Simulation summary

PET-OMat-S+D3(BJ) (machine-learned potential) gives ordered GaSe0.5S0.5 (space group P-6m2, #187) a volume of 23 Å³/atom.